We ran r2SCAN+U on Fe2Mo3O8 (R3m) and found that its enthalpy of formation is -1.68 eV atom⁻¹. When NaLiGeS3 (Cc) is calculated with r2SCAN+rVV10, the mean atomic volume is 21.1 Å³ per atom. When barium pyrosulfate (BaS2O7) (Cc) is calculated with HSE06, the net magnetization is 0.00 μ_B/atom. When LuMgCo4 (F-43m) is calculated with r²SCAN, the D_calc is 8.61 g/cc, the E_coh is 4.28 eV atom⁻¹ and the D(EF) is 1.02 per eV per atom. When ThPtP (P-6m2) is calculated with GGA-PBEsol, the electrical resistivity of a square nanowire 8 nm wide at 300 K is 42.6 uOhm cm. We ran r²SCAN on ZrMnRh2 (Fm-3m) and found that its largest atom-resolved magnetic moment is 4.12 μB, its μ_0M_s is 0.90 T, its absolute spin polarisation at the Fermi level is 10 % and its E(lowest non-FM order) − E(FM) is 70 meV per magnetic atom. We ran r²SCAN on Na2RuOsO6 (P2_1/c) and found that its mean atomic volume is 10.7 Å³ per atom. We ran HSEsol on AgBSe2 (I-42d) and found that its net magnetization is 0.00 μ_B/atom.